We ran HSE12 on a neutral Sb antisite on the Zr site (SbZr) in hexagonal HfZrSbAs (P-6m2) (periodic cell with 32 atoms) and found that its DOS within ~0.4 eV of E_F is 0.247 states/eV per atom.
When monoclinic Mo₄Ru₆CoNi (Cm) is calculated with PBEsol, the DOS within ~0.4 eV of E_F is 1.024 states/eV per atom and the mixing enthalpy with respect to P3m1 Mo₂Ru₃Ni and P3m1 Mo₂Ru₃Co is 1.896 meV/atom.